Calculated properties

SnSiO4 (space group C2); RPBE (remark: doubtful: it includes the strain energy of another functional's geometry); formation energy -1.9 eV/atom
In7Sb5As2 (space group R3m); PBEsol; formation energy -0.1 eV/atom
Rb5Hg3 (space group P3m1); PBE; formation energy -0.1 eV/atom
Ba2Mn2OSe2F2 (space group I4/mmm), spins ferromagnetic; PBE; formation energy -2.3 eV/atom
Pb2In (space group I4/mmm); PET-MAD-S 1.6 (machine-learned potential); formation energy 0.0 eV/atom
VGe3 (space group Pm-3n); PW91; formation energy 0.2 eV/atom
WReS2Se2 (space group Pm); PBE+D3(BJ); formation energy -0.5 eV/atom
NaVF5 (space group Pnma); PBE+U; formation energy -3.1 eV/atom
In7GaAsSb7 (space group Cm); PET-OMat-S (machine-learned potential); formation energy -0.1 eV/atom
Hf3CrN4 (space group Pm-3m); MACE-MPA-0 (machine-learned potential); formation energy -1.5 eV/atom
trigonal barium disilicide; MACE-MPA-0 (machine-learned potential); formation energy -0.3 eV/atom; vs expt.: BaSi2 (Pnma): formation enthalpy = -36.6 kcal/mol (298 K)
Sr2ZrRuO6 (space group C2/m); PBE; formation energy -2.6 eV/atom